First-principles data

HSE06 at r²SCAN's lattice gives the (As_Te + P_Te) complex in CdTe (q = +1, point group Cs) a P–As bond length at the defect (64-site supercell, single k-point) of 2.297 Å.